First-principles data

| Compound | Symmetry | Method | Result | measured |
|---|---|---|---|---|
| Ba5Pd2Sb | I4/mcm, No. 140 | r2SCAN | shear modulus 10.2 GPa; elastic modulus 27.0 GPa; Poisson ratio (ν) 0.32; ρ 5.68 g cm⁻³; bulk modulus of elasticity 25.0 GPa; universal elastic anisotropy (AU) 0.06 | - |
| NaTlCd2O4 | I4/mmm, No. 139 | r2SCAN | E_above_hull 17 meV per atom; atomization energy per atom 3.30 eV atom⁻¹; ρ 8.21 g cm⁻³; spin-orbit-corrected formation energy per atom -1.203 eV atom⁻¹ | - |
| Mg3Pt2Al | Fd-3m | r2SCAN | perceptual lightness L* 81; colour parameter a* 0.00; CIELAB b* (+ yellow, − blue) 4; chroma C* 4 | - |
| HfZr3Co8 | R3m, No. 160 | r2SCAN | PDOS(EF) of hafnium 5d orbitals per eV per atom of Hf 0.52; PDOS(EF) of zirconium 4d orbitals per eV per atom of Zr 0.62; PDOS(EF) of cobalt 3d orbitals per eV per atom of Co 0.39 | - |
| MgNbMoO6 | P42nm, No. 102 | r²SCAN+U | valence-band hole effective mass within the ab plane 8.1 m_e; c-axis hole mass mh,c 1.6 m_e | - |
| ScCo3Zn9 | C2/m | r2SCAN | atomic volume 13.8 Å3/atom | - |
| Na3In3GeO8 | R-3m, No. 166 | r2SCAN | conduction-band effective mass 0.33 m_e | - |
| K2NpPuBr8 | P-1, No. 2 | r²SCAN+rVV10 | effective density of states in the valence band at 300 K 7.2e+20 cm⁻³; spacing between the uppermost valence band and the next one of like spin 0.10 eV; absolute VBM↑–VBM↓ separation 1.80 eV | - |
| ThRhSi3 | I4mm | r2SCAN | computed bandgap 0.00 eV | band gap = 0 eV (tI10, a metal, no gap) |
| C6H6CuN2O4 | C2/c, No. 15 | r²SCAN+rVV10 | hole effective mass along the b axis 5.3 m_e; c-axis hole mass mh,c 6.4 m_e; hole effective mass along a* 39 m_e | - |
| Hf2SnC | R-3m, No. 166 | r2SCAN | real part of the relative permittivity at 633 nm 1.9; imaginary part of the dielectric function at 633 nm 15 | - |
| Y5Pt2Bi | I4/mcm, No. 140 | r2SCAN | bulk modulus 68 GPa | - |
| Sr2AgSn5 | I4mm, No. 107 | r2SCAN | volume-specific absorption cross-section σ_abs/V of a small sphere in H₂O (400–700 nm) 15 μm²/μm³; volume-specific absorption cross-section σ_abs/V of a small sphere in H₂O (700–1350 nm) 3.3 μm²/μm³ | - |
| BaCa3Ni | Pm-3m | r2SCAN | elastic constant C11 36.5 GPa; elastic constant C12 15.4 GPa; elastic constant C44 13.7 GPa | - |
| BaCaCdSb2 | Cmc21, No. 36 | HSE06 | computed bandgap 0.76 eV | - |
| MgCo2B2 | I4/mmm, No. 139 | r2SCAN | shortest B–B distance 1.94 Å; distance between the nearest cobalt and boron atoms 2.02 Å; distance between the nearest magnesium and boron atoms 2.62 Å | - |
| La2Au3Zn4Sn | P-4m2, No. 115 | r2SCAN | real part of the relative permittivity at 633 nm -6.9; imaginary part of the dielectric function at 633 nm 17 | - |
| Sn3Sb2Se6 | P-3, No. 147 | r²SCAN+rVV10 | average Bader volume of Sn 23.9 Å^3; average Bader volume of Sb 25.2 Å^3; average Bader volume of Se 33.1 Å^3 | - |
| FrNaAg2Po2 | P-3m1 | r²SCAN+rVV10 | E_above_hull 14 meV per atom; ρ 7.42 g cm⁻³; spin-orbit-corrected formation energy per atom -0.484 eV atom⁻¹; density of states at the Fermi level with spin-orbit coupling 0.002 per eV per atom | - |
| V2WCr3 | Cmmm | r2SCAN | average net Bader charge per V atom 0.57 e; average net Bader charge per W atom -0.63 e; average net Bader charge per Cr atom -0.17 e | - |
| SrCr3O(PO4)3 | P21/m, No. 11 | r²SCAN+U | distance between the nearest phosphorus and oxygen atoms 1.51 Å; distance between the nearest chromium and oxygen atoms 1.88 Å; distance between the nearest strontium and oxygen atoms 2.48 Å | - |
| CoInTaS3 | P21/m, No. 11 | r2SCAN | elastic constant C44 37.0 GPa; elastic constant C55 25.8 GPa; elastic constant C66 14.8 GPa; elastic constant C15 9.9 GPa; elastic constant C25 4.5 GPa; elastic constant C35 31.2 GPa | - |
| Cs2AgI3 | Pnma | HSE06 | computed direct band gap 3.83 eV; computed band gap including spin-orbit coupling 3.56 eV; computed spin-orbit-corrected direct band-gap energy 3.56 eV | - |
| Na4PuO5 | I4/m, No. 87 | r²SCAN+U | formation energy per atom -2.26 eV atom⁻¹ | - |